interstitial H in amorphous InGaZnO4 (168-atom sample no. 2, Fermi level at the conduction band minimum, against ½H2) was studied in HISS (remark: a learned potential made the glass; the activation energy is too high, to judge by measurements), where its E_f + Em (lowest formation energy, long-range migration barrier), q = +1 equals 0.70 eV.